Calculated properties

- a-Si:H with C_H = 10 at.% (simulation cell: H12Si108), reaction Si-H + H2 → Si-H + H2 of one molecule with one Si-H bond, at one 1.5 Å bond picked for a low transition state, with the attacked Si bonded to 1 H and 3 Si, and the leaving H to 1 Si: PBE0-D3(BJ) on r2SCAN+rVV10 geometries (remark: barely checked against measurements; a learned potential made the glass; other bonds change too; probably about 0.2 eV too low, to judge by coupled cluster on molecules; the highest of 2 saddles; a higher saddle may lie on the way) transition-state energy above the molecule's lowest state beside the bond 0.81 eV